{"compound": "Au4Ag5In", "space_group": "C2/m, #12", "method": "DFT-PBEsol", "Hill shear modulus [GPa]": 26.71, "modulus of elasticity (Hill average) [GPa]": 75.13, "νH": 0.406, "longitudinal wave velocity of the polycrystalline aggregate [km/s]": 3.483, "S-wave velocity of the polycrystalline material [km/s]": 1.384, "θD from the mean sound velocity [K]": 180.9}